low-density non-crystalline InGaZnO<sub>4</sub> (mass density 4.75 g/cm³), O atom (bonded to 2 In and 1 Ga; 3.38 Å from the defect) at an O vacancy holding one H (charge +1; as H on metal; the missing O was bonded to 1 In, 1 Ga and 1 Zn; nearest metals Zn at 1.8 Å, Ga at 2.2 Å, In at 2.2 Å, Ga at 3.2 Å and Zn at 3.7 Å) by HSE06 on r2SCAN geometries (remark: such values missed their lab check; a learned potential made the glass) -> ¹⁷O quadrupolar coupling constant C_Q 4.60 MHz